K₄AgAuBi₂ in C2/m, No. 12; DFT-LDA; directionally averaged hole effective mass (harmonic mean) 1.260 m_0; enthalpy of mixing ΔH_mix from the Cmcm end members K₂AgBi and K₂AuBi -1.545 meV per atom
In₄GaAlAsP₅ in Cm, No. 8; GGA-PBE; directionally averaged hole effective mass (harmonic mean) 0.138 m_0; enthalpy of mixing ΔH_mix from the Cm end members In₄GaAlAs₆ and In₄GaAlP₆ 7.441 meV per atom
Ge₂SnSiO₈ in P1, No. 1; RPBE+D3; directionally averaged hole effective mass (harmonic mean) 3.822 m_0
titanium orthosilicate in P2, No. 3; r²SCAN (remark: doubtful); directionally averaged hole effective mass (harmonic mean) 2.329 m_0
TiGeSi₂N₄O₂ in P1, No. 1; DFT-LDA (remark: doubtful); directionally averaged hole effective mass (harmonic mean) 2.760 m_0
InAl₃P₄ in Cm, No. 8; WC; directionally averaged hole effective mass (harmonic mean) 0.368 m_0
Sc4InN5 in C2/m; DFT-LDA; directionally averaged hole effective mass (harmonic mean) 0.508 m_0
cesium strontium iodide in P1, No. 1; GGA-PBE (remark: doubtful); directionally averaged hole effective mass (harmonic mean) 1.552 m_0
Hf₂NiPtGe₂ in P-4m2, No. 115; r²SCAN; directionally averaged hole effective mass (harmonic mean) 0.428 m_0
Hf2Se3S in Cm; PBE+D3(BJ); directionally averaged hole effective mass (harmonic mean) 0.319 m_0; enthalpy of mixing ΔH_mix from the P-3m1 end members HfS₂ and HfSe₂ 1.385 meV per atom
Se2S in C2; r²SCAN+D3(BJ) (remark: doubtful); directionally averaged hole effective mass (harmonic mean) 0.378 m_0
Cu₂WS₂Se₂ in Cmm2, No. 35; optB88-vdW; directionally averaged hole effective mass (harmonic mean) 0.750 m_0
half-Heusler HfNiSi; RPBE; directionally averaged hole effective mass (harmonic mean) 0.682 m_0
Hf₄ZrTi₃S₁₆ in P-3m1, No. 164; rev-vdW-DF2 (remark: doubtful: the gap is so narrow that the bands may be inverted); directionally averaged hole effective mass (harmonic mean) 0.531 m_0
Zr3GeO8 in I-42m; GGA-PBEsol; directionally averaged hole effective mass (harmonic mean) 1.863 m_0
HfGeSi₄N₈ in P1, No. 1; LAK (remark: doubtful); directionally averaged hole effective mass (harmonic mean) 1.536 m_0
Sr₄MgZnB₄O₁₂ in C2/m, No. 12; mBJ (remark: doubtful); directionally averaged hole effective mass (harmonic mean) 1.711 m_0
Rb2NaAgTi2O6 in C2; r²SCAN (remark: doubtful); directionally averaged hole effective mass (harmonic mean) 4.295 m_0
Ga₂AlPAs₂ in Cm, No. 8; GGA-PBEsol; directionally averaged hole effective mass (harmonic mean) 0.193 m_0; Voigt–Reuss–Hill shear modulus 44.55 GPa; polycrystalline Young's modulus (Hill) 111.6 GPa; ν_VRH 0.253; Vickers hardness HV from an empirical formula 6.727 GPa
Cs₅AgSe₂S in Cm, No. 8; GGA-PBEsol; directionally averaged hole effective mass (harmonic mean) 2.211 m_0
TiPt2S2Se4 in Cm, sheet, 1 layer; PBE+D3(BJ); directionally averaged hole effective mass (harmonic mean) 0.329 m_0
antimony sulfide iodide in Pnma, No. 62; DFT-LDA; directionally averaged hole effective mass (harmonic mean) 0.571 m_0
indium monoselenide in R3m, No. 160, 2D sheet, 2 ML; GGA-PBE; directionally averaged hole effective mass (harmonic mean) 2.210 m_0
Zn5Se2Te3 in R3m; PBEsol+U; directionally averaged hole effective mass (harmonic mean) 0.254 m_0
Mg₃CdH₂F₆ in C2/m, No. 12; PBE+D3(BJ) (remark: doubtful); directionally averaged hole effective mass (harmonic mean) 2.046 m_0
Cs₃Sn₂PbBr₉ in P-3m1, No. 164; GGA-PBE; directionally averaged hole effective mass (harmonic mean) 0.105 m_0; Γ-point frequency of the computational cell's topmost phonon branch 156.2 cm^-1; enthalpy of mixing ΔH_mix from the Pm-3m end members CsPbBr₃ and CsSnBr₃ 0.689 meV per atom
Sn₃GeSi₈ in P1, No. 1; GGA-PBEsol (remark: doubtful: the gap is so narrow that the bands may be inverted); directionally averaged hole effective mass (harmonic mean) 0.148 m_0
HgZn₇Se₄S₄ in Pm, No. 6; GGA-PBE; directionally averaged hole effective mass (harmonic mean) 0.302 m_0; enthalpy of mixing ΔH_mix from the Pm end members HgZn₇S₈ and HgZn₇Se₈ 4.889 meV per atom
W₂MoTe₂S₂Se₂, 2D sheet; r²SCAN; directionally averaged hole effective mass (harmonic mean) 0.476 m_0; mixing energy relative to isostructural W₂MoS₄Se₂ and W₂MoTe₄Se₂ sheets 4.811 meV per atom
Na₃CuO₂ in R-3c, No. 167; PBE+U (remark: doubtful); directionally averaged hole effective mass (harmonic mean) 2.886 m_0
InAl₂GaO₆ in R3, No. 146; DFT-LDA (remark: doubtful); directionally averaged hole effective mass (harmonic mean) 1.889 m_0
SnSiS2Se2 in Pm; r²SCAN+D3(BJ); directionally averaged hole effective mass (harmonic mean) 0.588 m_0